Calculated properties

Compound  System  Method  Remark  (-1/-2) charge transition level above the VBM of 4H-SiC [eV]  E$_C$ − ε(-1/-2) of 4H-SiC [eV]  Trap energy E$_T$ − E$_V$ for the -1/-2 transition, with respect to the a-SiO$_2$ valence band [eV]  Conduction band minimum of amorphous SiO$_2$ minus the (-1/-2) charge transition level [eV]
interstitial O near the SiO$_2$/4H-SiC interfaces on both polar faces (model 3)  2.8 Å into a-SiO$_2$ from interface 1 (Si-face 4H-SiC(0001)/SiO$_2$), coordinated by 2 Si in charge state 0, by 2 Si in charge state -2  HSE06  one site in one model; this method missed its lab check  2.01  1.13  4.61  2.86